Simulation summary

- S adatom on a bare Rh(111) slab, coverage 1.01 per nm²: vdW-DF2 shortest bond from adsorbate S to surface Rh 2.31 angstrom